[rVV10] As4SO3 (space group P1): G_VRH = 11.35 GPa, aggregate Young's modulus Y (VRH) = 29.74 GPa, maximum zone-centre vibrational frequency of the computational cell = 546.6 1/cm, Poisson's ratio νH in the Hill approximation = 0.310
[BLYP] FeRh2Co (space group I-4m2), (100) surface plane, d_slab = 3.6 Å: magnetic moment = 1.61 μB/atom